First-principles data

Compound	System	Theory	Remark	Gallium-71 quadrupolar coupling C_Q [MHz]	η<sub>Q</sub>
amorphous Ga-Zn oxide (Ga:Zn = 2:1)	Ga atom (bonded to 4 O at 1.80 to 1.89 Å) (the lower in coupling of 2 such), defect-free, quenched sample 3	DFT-r2SCAN	such values missed their lab check; a learned potential made the glass	-16.2	0.83